First-principles data

chalcopyrite silver indium telluride by HSE06 => theoretical least direct gap 0.95 eV [measured: smallest direct gap = 1.12 eV (300 K, absorption)]